Formula  Symmetry  System  Theory  Remark  ω_max(Γ) [cm⁻¹]
cubic CuSn2  Fm-3m  lattice parameters set to IrSn2 values  SevenNet-0 (machine-learned potential)  without LO-TO splitting  126
monoclinic In2GaAlP3Sb  Cm  (001) in-plane biaxial strain of +2%  PBEsol  without LO-TO splitting  371
tetragonal Mg2SnSiN4  I-42m  at a pressure of 15 GPa  PBEsol  without LO-TO splitting  864
trigonal Ce2N2S  P-3m1  -  r2SCAN  without LO-TO splitting  481
hexagonal Ti6PtTe2  P-62m  -  PET-OMat-S (machine-learned potential)  without LO-TO splitting  288
In3BP4  R3m  on the lattice of Ga3BP4  PBEsol  without LO-TO splitting  821
orthorhombic Sc2HfN  Immm  (001) in-plane biaxial strain of -1.2%  PET-OMat-S (machine-learned potential)  without LO-TO splitting  500
rhombohedral InNiF6  R-3  +1.5% [0001] uniaxial strain  r2SCAN  without LO-TO splitting  595
tetragonal MgGa2PbN4  I-42m  lattice parameters set to MgGa2SnN4 values  PBEsol  without LO-TO splitting  630
orthorhombic InAlAsSb  P2221  -  MACE-MPA-0 (machine-learned potential)  without LO-TO splitting  300
orthorhombic NbWSiP  Imm2  -  PET-OMat-S (machine-learned potential)  without LO-TO splitting  397
tetragonal HfGeO4  I41/amd  -  r2SCAN  without LO-TO splitting  924